First-principles data

DFT-r2SCAN run on Ga2TeS2 in I41md (remark: doubtful: the cell and its end members may not have kept one structure) finished: enthalpy of mixing ΔH_mix from the I41md end members Ga2S3 and Ga2Te3 = -37.66 meV/atom